Computed values

Within r2SCAN, NiCu2O4 (I41/a, tetragonal) is found to have a formation energy of -0.69 eV/atom.